DFT results

Crystal	Symmetry	System	Functional	Remark	Result
SiFI3* -> SiFI2* + I* on δ-Ni2Si(100) with Ni termination, in the b < a < c setting	-	-	rev-vdW-DF2	this method missed its lab check	energy barrier for the surface reaction from the adsorbed initial state 0.12 eV; transition-state energy relative to the gas-phase reactant -1.67 eV
AlHI2 adsorbed on Al-terminated θ-CuAl2(001)	-	-	rev-vdW-DF2	-	ZPE change on adsorption 0.04 eV; net atoms-in-molecules (AIM) charge of the adsorbate -1.18 e; adsorbate-induced work function change, one adsorbate per 1.46 nm² 0.20 eV; highest harmonic vibrational frequency of the adsorbate 1303 cm^-1
bare TaN(100) in the cubic structure following chlorine adsorption, 7.8 × 10¹⁴ cm⁻² Cl added	-	0.77 nm² cell	r²SCAN+rVV10	r2SCAN+rVV10's magnetism here may be an artefact; the starting surface has a lower form	initial mean Bader charge of surface Ta later bonded to 1 added Cl 1.90 e; Q<sub>Bader</sub> (mean, after modification) of surface Ta bonded to 1 added Cl 2.23 e; mean d(Ta–N) of intact back bonds, pre-modification, surface Ta receiving 1 added Cl 2.189 Å; mean interatomic distance along intact Ta–N back bonds in the modified surface, for surface Ta binding 1 added Cl 2.208 Å
bare Ru(0001) surface	-	reaction SiH4 → SiH3* + H*, 1.01 nm² cell, gas at 10 Pa	transition-state theory on rev-vdW-DF2//r²SCAN+rVV10	this method missed its lab check on sticking probabilities; a lower, reacted state exists; an upper limit; no saddle was found	log10 γ (γ = reaction probability per collision) at 250 °C 0.0
third transition state in the aqueous cleavage of the Si-N bond of Si(NHSiH3)F2-NHSiH3 (a cluster model of silicon nitride) by acid hydrolysis with H3O⁺	-	3 further explicit waters, etchant at 1 mol/L, associative path; at this point: Si-N breaks	ωB97M-V/SMD//B3LYP-D4	-	WBI of the Si–N bond to the leaving group 0.07; IAO partial charge of the central Si 1.99 e; partial charge on the leaving nitrogen from intrinsic atomic orbital analysis -1.02 e
bare Mo(110) surface	-	reaction MoOF4 → MoOF3* + F* at a full inhibitor layer of aniline (bound by aniline → C6H6N* + ½ H2; 2.6 per nm²), 1.54 nm² cell, gas at 10 Pa	transition-state theory on r²SCAN+rVV10	not checked against measurements; each molecule is taken to wait as the bound ion; the adsorbed precursor is ionized, so this holds only at about one per cell; the inhibitors move aside, over an unknown barrier; the top may be a constrained point on the way into the layer; with estimated vibrations	Arrhenius activation energy at 400 °C, relative to the adsorbed state 1.24 eV; log₁₀ of the Arrhenius prefactor for the surface reaction starting from the adsorbed state, in s⁻¹, at 400 °C 12.0; log k (base 10, k in s⁻¹) for the surface reaction from the adsorbed state at 400 °C 2.7; log10 of the site-normalised forward rate (s⁻¹) at 400 °C, reverse step neglected 2.6
intermediate for Si-Ge bond breaking in aqueous HCl etching of SiGe (cluster model SiH<sub>2</sub>(GeH<sub>3</sub>)-GeH<sub>3</sub>)	-	3 further explicit waters, etchant at 1 mol/L, its parts already together, direct path with no adduct; at this point: with the bond broken and a new group on the center	ωB97M-V/SMD//B3LYP-D4	-	IAO partial charge of the central Si 0.63 e; partial charge on the leaving germanium from intrinsic atomic orbital analysis -0.28 e; WBI(Si–Cl, new bond) 0.81
CH<sub>3</sub>CH<sub>2</sub>CH<sub>2</sub>CH<sub>2</sub>* → CH<sub>3</sub>CH<sub>2</sub>CHCH<sub>2</sub>* + H* on Ir(111)	-	-	non-spin-polarized r²SCAN+rVV10//rev-vdW-DF2	the same calculation in rev-vdW-DF2 missed its lab check; these minima needn't be the lowest	ΔE‡_fwd relative to the local minimum adjoining the TS on the reactant side 0.392 eV; reverse E<sub>a</sub> from the product-side minimum next to the TS 0.580 eV
buckled-dimer p(2×2) phase of the clean (100) face of silicon	-	reaction Si3H8 → Si2H5* + SiH3*, 1.18 nm² cell	rev-vdW-DF2//r²SCAN+rVV10	r2SCAN+rVV10 missed its lab check on barriers; a higher saddle may lie on the way; a lower path may exist	E<sub>TS</sub> − E(separated reactants) -0.69 eV; largest local barrier along the path, from an on-path minimum 1.58 eV
the gas-phase dissociation HfCp2(OMe)2⁻ → HfCp2(OMe)⁻ + OCH3	-	-	ωB97M-V//ωB97X-D3(BJ)	not checked against measurements; more diffuse functions might bind the anion more; the ion is at best metastable	ΔE<sub>diss</sub>(0 K) 3.93 eV
the gas-phase ion-pair formation e⁻ + InCl3(py) → InCl2(py)⁺ + Cl⁻ + e⁻	-	py: pyridine	B2GP-PLYP-D3(BJ)//ωB97X-D3(BJ)	not checked against measurements	E<sub>th</sub> (thermochemical, 0 K) 6.93 eV
(100) surface of HfF<sub>4</sub>	-	top Hf atom (originally bonded to 6 F) carrying 3 OCH3 (the surface has 3 F fewer), 1.52 nm² cell	r²SCAN+rVV10	a state may be metastable	net Bader charge on the Hf atom 2.78 e; Q<sub>Bader</sub>(ligands, total) -1.83 e; outward movement of the Hf atom 0.05 Å; smallest bond length linking the hafnium atom to the surface 2.07 Å; residual coordination number of the Hf atom to the surface 3
B-doped Si<sub>3</sub>Ge (P-4m2, 2.08% of Si sites substituted, 7.5×10²⁰ cm⁻³)	-	ordered alloy, periodic array of neutral dopants, site beside 4 Si, at the undoped r2SCAN lattice, site symmetry -42m, no spin-orbit coupling	TASK on r²SCAN geometries	not checked against measurements; another form is close in energy, and other methods may prefer it	zone-folding-corrected Fermi velocity ratio v<sub>F</sub>(doped)/v<sub>F</sub>(undoped band) 1; band-unfolding weight on the Fermi surface 99 %; site-projected band weight on B (Fermi surface) 1.9 %; site-projected band weight at the Fermi surface (replaced atom, before doping) 1.3 %
Ta	Im-3m	under a constant hydrostatic tension of 2 GPa, in shear on (112) along [-1-11], other stresses relaxed, stress and strain counted from the hydrostatic state	r²SCAN	-	enthalpy change on shearing to 1.4% strain at constant pressure 0.6 meV atom⁻¹; enthalpy change on shearing to 3.5% strain at constant pressure 3.7 meV atom⁻¹; enthalpy change on shearing to 7% strain at constant pressure 15.1 meV atom⁻¹; enthalpy change on shearing to 10.5% strain at constant pressure 32.9 meV atom⁻¹; enthalpy change on shearing to 14% strain at constant pressure 54.6 meV atom⁻¹
a-In-Zn-O (cation ratio In:Zn = 1:3)	-	Zn atom (bonded to 4 O; 3.85 Å from the defect) at an O vacancy holding two H (charge 0; as two H on metals; the missing O was bonded to 1 In and 3 Zn; nearest metals Zn at 1.9 Å, Zn at 2.1 Å, Zn at 2.2 Å, In at 2.3 Å and Zn at 3.0 Å)	HSE06 on r²SCAN geometries	such values missed their lab check; a learned potential made the glass	nuclear quadrupole coupling constant C_Q of ⁶⁷Zn 25.2 MHz
zinc-blende CdS	F-43m	Ge on S's site	DD-RSH-CAM	-	minimum Ge–Cd interatomic distance in charge state -1 2.53 Å; off-center displacement of Ge (charge state -1) 0.13 Å
amorphous InGaZnO<sub>4</sub> with 6.9 OH groups/nm²	-	surface Ga atom (bonded to 5 O; 4.4 Å below the adsorbate-free surface's top heavy atom) beside intact adsorbed TiCl4, coverage 0.86 per nm²	r²SCAN+rVV10	one small patch, and a learned potential made the glass; the surface is metastable, as it has a lower form; a bond of the surface opens	smallest bond length d(Ga–O) 1.85 Å; Ga-O bond length (max) 2.06 Å
diamond (C)	-	vacancy-mediated As diffusion on the C sublattice, path: the lowest for long-range travel, charge -1	r²SCAN	depends on the cell's size; a rival form or path lies close; this method missed its lab check	E<sub>m</sub>(ΔV/V<sub>0</sub> = -1.5%, hydrostatic strain) 8.665 eV; E<sub>m</sub>(ΔV/V<sub>0</sub> = +1.5%, hydrostatic strain) 8.253 eV; activation energy for migration in the most favorable orientation, (001) biaxial strain of +2% 7.584 eV; migration energy at -1% strain under uniaxial stress along [110], most favorable orientation 8.309 eV; migration energy at +1% strain under uniaxial stress along [110], most favorable orientation 8.339 eV
substitutional W impurity at a lattice site 2.2 Å beneath the (110) surface of Nb	-	-	r²SCAN+rVV10 on rescaled rev-vdW-DF2 geometries	the same calculation in rev-vdW-DF2 missed its lab check on pure metals	W_Nb defect formation energy with chemical potentials from solid W and solid Nb -0.07 eV; segregation energy ΔE<sub>seg</sub> referenced to a like site 4.6 Å beneath the surface (negative values favour this site) 0.04 eV
magnesium-doped wurtzite ZnO (66.7% of cation sites)	-	(0001) film at -1% biaxial strain, one quasi-random Mg32Zn16O48 cell	r²SCAN+rVV10	this method missed its lab check	optical dielectric constant normal to the c-axis 3.17; high-frequency relative permittivity ε<sub>∞</sub> along c 3.25
near-interfacial V_O in model 2 of an amorphous SiO<sub>2</sub>/InGaZnO<sub>4</sub> bilayer, both layers amorphous	-	4.4 Å into the amorphous SiO2 from interface 2, at a site bonded to 2 Si	TASK	one site in one model; one charge is only metastable; the same calculation in HSE06 missed its lab check	Fermi level above the amorphous InGaZnO<sub>4</sub> VBM at which charge states +1 and 0 have equal formation energy -0.20 eV
interfacial Ge at coincident Mo(001)/TiN(001)	-	one solute atom per 0.79 nm², matched at 8:9 surface cells, rotated by 45°, TiN strained by -0.7% and -0.7%	PBEsol	not checked against measurements; an idealized interface, with no sites tried inside the TiN	min E<sub>seg</sub> vs. substitutional solute in bulk Mo (E<sub>seg</sub> < 0: segregation favored) -1.77 eV
gaseous CH⁻	-	triplet, anion of: methylidyne	ωB97X-D3(BJ)	-	ZPVE 0.164 eV; vibrational wavenumber in the harmonic approximation 2645 cm^-1
monoclinic HfO<sub>2</sub>	P2<sub>1</sub>/c	native Hf interstitial, charge +3, spin 1/2, about C1 symmetry, nucleus: Hf with 7 O at 2.06 to 2.19 Å, 3.28 Å from the atom with the most spin	r²SCAN on HSE06 geometries	-	site spin magnetisation (Voronoi-cell integration) 0.006 electrons